First-principles data

With hybrid DFT (HSE06), we obtain for Bi on Ga's site in GaAlSb2 (space group P-4m2) (an ordered alloy) a distance from the Bi atom to its nearest neighbour, Sb (charge +2) of 2.88 Å, a displacement of the Bi atom from the lattice site (charge +2) of 0.02 Å, a distance from the Bi atom to its nearest neighbour, Sb (charge +1) of 2.93 Å, a displacement of the Bi atom from the lattice site (charge +1) of 0.02 Å, a distance from the Bi atom to its nearest neighbour, Sb (charge 0) of 2.95 Å and a displacement of the Bi atom from the lattice site (charge 0) of 0.09 Å.